{"formula": "IrRhCdPb", "sg": "F-43m", "case": "fixed IrRhCdGa cell", "xc": "LDA+SOC", "theoretical band gap [eV]": 0.00}
{"formula": "Sc₄IrAg₃", "sg": "P4/mmm", "xc": "LDA", "density of states within about 0.2 eV of the Fermi level [states/eV per atom]": 0.841}
{"formula": "α-zirconium", "sg": "P6₃/mmc", "xc": "r²SCAN", "phonon-limited resistivity at 300 K [μΩ cm]": 41.8, "observed": "resistivity 42.4 μΩ cm (hcp)"}
{"formula": "Nb₂MoRu", "sg": "Fm-3m", "xc": "HSE06", "density of states within about 0.2 eV of the Fermi level [states/eV per atom]": 0.321, "mean Fermi velocity [10⁵ m/s]": 4.904}
{"formula": "ordered TiRhAs₀.₅P₀.₅", "sg": "P-4m2", "xc": "r²SCAN", "lattice constant a [Å]": 4.092, "lattice constant c [Å]": 5.797, "density [g/cm³]": 6.970, "mean distance to the nearest neighbour [Å]": 2.499}
{"formula": "IrPt₄", "sg": "I4/m", "xc": "GGA-PBEsol", "density of states within about 0.2 eV of the Fermi level [states/eV per atom]": 1.529, "shear modulus (Hill average) [GPa]": 101.3, "Young's modulus (Hill average) [GPa]": 273.9, "elastic constant C11 [GPa]": 429.2, "elastic constant C12 [GPa]": 238.9, "elastic constant C13 [GPa]": 252.9}
{"formula": "RbZn₂BO₃Br₂", "sg": "R32", "xc": "LDA", "formation energy [eV per atom]": -1.97}
{"formula": "ordered Mn₂FeGe₀.₅Si₀.₅", "sg": "P-4m2", "case": "under 16 GPa", "xc": "r²SCAN", "remark": "doubtful; without LO-TO splitting", "highest zone-center phonon [cm⁻¹]": 392}
{"formula": "MoWRh4Cu2", "sg": "Cmmm", "xc": "PET-MAD-S 1.6 (machine-learned potential)", "transverse speed of sound in a polycrystal [km/s]": 2.648, "elastic Debye temperature [K]": 369.8}
{"formula": "CaRu2SiGe", "sg": "I4mm", "xc": "SevenNet-l3i5 (machine-learned potential)", "elastic constant C44 [GPa]": 34.20, "Poisson's ratio (Hill average)": 0.329, "longitudinal speed of sound in a polycrystal [km/s]": 5.262, "transverse speed of sound in a polycrystal [km/s]": 2.659, "elastic Debye temperature [K]": 339.5}
{"formula": "RbAuSeSO8", "sg": "P1", "xc": "r2SCAN+D4", "remark": "doubtful", "electron effective mass [electron masses]": 4.08}
{"formula": "Cu₂Ag₃", "sg": "C2/m", "xc": "SOGGA", "volume [Å³ per atom]": 14.4}
{"formula": "SrSnF₆", "sg": "R-3", "xc": "GGA-PBEsol", "remark": "doubtful", "lattice constant a [Å]": 6.105, "lattice constant c [Å]": 15.13}
{"formula": "CaMnS₂O₈", "sg": "C2/m", "case": "fixed CaCoS₂O₈ cell", "xc": "B3LYP", "remark": "without LO-TO splitting", "highest zone-center phonon [cm⁻¹]": 1246}
{"formula": "YHfNO₂", "sg": "I2₁2₁2₁", "xc": "r²SCAN", "density [g/cm³]": 7.962, "mean distance to the nearest neighbour [Å]": 2.135, "lattice constant a [Å]": 5.643, "lattice constant b [Å]": 5.762, "lattice constant c [Å]": 8.041, "mean distance from Hf to its 6 nearest neighbours [Å]": 2.120}
{"formula": "ScInGa2N4", "sg": "P2/m", "case": "+3% uniaxial strain along [001], other dimensions held", "xc": "r²SCAN", "energy relative to the unstrained cell [meV/atom]": 11.64, "uniaxial stress, positive in tension [GPa]": 11.35}
{"formula": "LuRu₂Ga₂B", "sg": "P4/mmm", "xc": "MS2", "volume [Å³ per atom]": 15.1}
{"formula": "Sc₂S₃ (scandium(III) sulfide)", "sg": "P-3m1", "xc": "RPA@r2SCAN", "formation energy [eV per atom]": -2.17, "observed": "Sc2S3 (Fddd): formation enthalpy -1171.5 kJ/mol (298 K)"}
{"formula": "ordered AlP₀.₅As₀.₅", "sg": "R3m", "case": "fixed Ga₂PAs cell", "xc": "r²SCAN", "theoretical band gap [eV]": 1.70}
{"formula": "GeSe2", "sg": "P63mc", "xc": "HISS", "remark": "doubtful", "theoretical smallest direct gap [eV]": 0.862, "observed": "GeSe2 (P21/c): band gap 2.5 eV (crystalline)"}
{"formula": "HfSnS2Se2", "sg": "P-3m1", "case": "-1.5% biaxial strain in the (0001) plane, other dimensions held", "xc": "r2SCAN+D3(BJ)", "energy relative to the unstrained cell [meV/atom]": 5.892, "mean in-plane stress, positive in tension [GPa]": -2.617}
{"formula": "MgWO₄ (magnesium tungstate)", "sg": "Cmcm", "xc": "optPBE-vdW", "transverse speed of sound in a polycrystal [km/s]": 2.744, "elastic Debye temperature [K]": 378.7}
{"formula": "MgHfIrGa", "sg": "F-43m", "xc": "GGA-PBEsol", "formation energy [eV per atom]": -0.56}
{"formula": "MgSbO₂F", "sg": "P2₁/m", "xc": "vdW-DF", "volume [Å³ per atom]": 15.1}